Computed values

Within r2SCAN, tetragonal CeTiGe (cerium titanium germanide) (I4/mmm) is found to have a mass per unit volume of 6.30 g/cm³, an energy above the convex hull of competing phases of -36 meV atom⁻¹, a cohesion energy of 4.90 eV/atom and a N(E_F) of 0.45 per eV per atom.

hexagonal BaCuSb (barium copper antimonide) (P6₃/mmc) was studied in r2SCAN, where its theoretical band gap E_g equals 0.00 eV.

Within r2SCAN+rVV10, orthorhombic Na₄CuO₄ (sodium copper oxide) (Cmcm) is found to have an E_form of -1.11 eV/atom.

KNiCoF6 (Cccm) was studied in r2SCAN+U, where its site magnetic moment (max.) equals 3.09 μ_B, its μ_0M_s equals 0.00 T and its ferromagnetic stabilization energy relative to the lowest competing magnetic order equals -136 meV per magnetic atom.